[r2SCAN] La3SiO2N3 (Fmm2, orthorhombic): average volume per atom = 14.3 Å3/atom